pristine monoclinic ZrO2(001), surface Zr atom (bonded to 4 O, and to 2 O of the adsorbate; 0.8 Å below the adsorbate-free surface's top heavy atom) beside reacted acetylacetone (enol) (split into C5H7O2 (on Zr) and H (on O)), at a coverage of 0.93/nm² | HSE06 ΔSCF on r2SCAN+rVV10 geometries (remark: its lab check passed, but had no case like this; the surface is metastable, as it has a lower form; its calibration, in a metal, may not carry over; other products may be lower; less sure for a transition metal in a compound) | BE(Zr 3d5/2) relative to E_vac of the surface prior to adsorption (single-line experimental calibration) 187.25 eV